| formula | system | theory | remark | result |
|---|---|---|---|---|
| gas-phase dissociative ionization e⁻ + InMe(iBu) → In(iBu) + CH3⁺ + 2 e⁻ | - | ωB97M-V//ωB97X-D3(BJ) | not checked against measurements | 0 K thermochemical threshold energy 10.92 eV |
| In-Ga-Zn oxide (amorphous, 4:2:3 metal atomic ratio) | Zn atom (bonded to 5 O at 1.99 to 2.14 Å), sample 1, generated by quenching, no defect introduced | r²SCAN with semicore states | such values missed their lab check; a learned potential made the glass | ⁶⁷Zn quadrupolar coupling constant C_Q -10.1 MHz |
| orthorhombic Pca2₁ Hf$_{0.75}$Zr$_{0.25}$O$_{2}$ | fully relaxed, single Hf$_{24}$Zr$_{8}$O$_{64}$ SQS | r²SCAN+rVV10 | - | a 5.241 Å; lattice constant b 5.029 Å; unit-cell edge c 5.053 Å |
| C at a subsurface interstitial site of the Co/Si-terminated CoSi(100) surface | 1.3 × 10¹⁴ C atoms/cm², most stable position down to a depth of 2.15 Å | BEEF-vdW on rescaled rev-vdW-DF2 geometries | the same calculation in rev-vdW-DF2 missed its lab check on pure metals | energy with respect to surface-adsorbed C 0.75 eV |
| C$_{7}$H$_{6}$O$_{2}$(aq) | singlet, protonated at carboxyl O; ligand, in any protonation state: benzoate | B3LYP-D4/C-PCM with no outer waters | - | highest normal-mode frequency (harmonic) 3710 cm-1 |
| amorphous indium-gallium oxide (1:5 In:Ga) | O atom (bonded to 3 Ga; 3.74 Å from the defect) at interstitial H (charge +1; as a hydroxyl; nearest metals Ga at 2.5 Å, Ga at 2.5 Å, Ga at 2.7 Å, Ga at 2.8 Å and Ga at 3.1 Å) | HSE06 on r²SCAN geometries | such values missed their lab check; a learned potential made the glass | C_Q (e²qQ/h) of ¹⁷O 5.99 MHz |
| α-cristobalite SiO2(101) with 4.9 single silanols per nm² | S atom (in CH3O3S; bonded to 3 O and C) of the adsorbed product of the step OH* + MeSO3H → O3SMe* + H2O, coverage 0.61 per nm² | r²SCAN+rVV10 | the product may have lower forms | d$_{min}$(S–O) 1.42 Å; length of the longest sulfur–oxygen bond 1.57 Å; sulfur–carbon bond length 1.76 Å; height relative to the topmost heavy atom of the surface before adsorption 1.4 Å |
| amorphous Ta$_{2}$O$_{5}$ with 4.7 OH/nm² | reaction [C4H9O3P]H* + MoCl5 → [C4H9O3P]MoCl4* + HCl at a full inhibitor layer of butylphosphonic acid (bound by BuPO3H2 + OH* → PC4H10O3* + H2O; 4.7 per nm²), 1.27 nm² surface unit cell, gas-phase pressure of 10 Pa | transition-state theory on rev-vdW-DF2//r²SCAN+rVV10 | not checked against measurements; an unconfirmed saddle; one patch of a glass that a learned potential made; the slab has a lower form; with estimated vibrations | log10 of the net rate per site in s⁻¹ at 250 °C, ignoring competing reactions -19.0; log10 of the net rate per site in s⁻¹ at 400 °C, ignoring competing reactions -14.7; log10 of the net rate per site in s⁻¹ at 550 °C, ignoring competing reactions -12.0 |